Computed values

When Ba2PdZnAl6 in R-3m is calculated with r²SCAN, the formation energy per atom is -0.38 eV atom⁻¹.

We ran r²SCAN on Ca3Mg2Zn in P4/mmm and found that its formation energy per atom is -0.13 eV atom⁻¹.

When tetragonal titanium manganese carbide TiMn2C in P4/nmm, No. 129 is calculated with r²SCAN, the formation energy per atom is -0.47 eV atom⁻¹.

We ran r²SCAN on tetragonal palladium copper antimonide Pd4CuSb2 in P4/mmm, No. 123 and found that its formation energy per atom is -0.32 eV atom⁻¹.

When triclinic C12H12Cu2N2O10 in P-1, No. 2 is calculated with r²SCAN+rVV10, the formation energy per atom is -0.60 eV atom⁻¹.

We ran r²SCAN+U on cubic strontium nickel hafnium oxide Sr2NiHfO6 in Fm-3m, No. 225 and found that its formation energy per atom is -2.74 eV atom⁻¹.

When monoclinic barium copper nickel fluoride BaCuNiF7 in C2, No. 5 is calculated with r²SCAN+U, the formation energy per atom is -2.68 eV atom⁻¹.

We ran r²SCAN on rhombohedral Ni-Rh-Sn compound NiRh2Sn4 in R-3m, No. 166 and found that its formation energy per atom is -0.32 eV atom⁻¹.

We ran r²SCAN+rVV10 on monoclinic Bi(TeO3)I in P21/c, No. 14 and found that its formation energy per atom is -1.11 eV atom⁻¹.

We ran r²SCAN on Ba2MgAu2 in Ibam and found that its formation energy per atom is -0.64 eV atom⁻¹.

When triclinic Pd-Au-In compound Pd7Au3In in P1, No. 1 is calculated with r²SCAN, the formation energy per atom is -0.24 eV atom⁻¹.

We ran r²SCAN on cubic V-Mn-Fe compound V2MnFe in Fm-3m, No. 225 and found that its formation energy per atom is -0.15 eV atom⁻¹.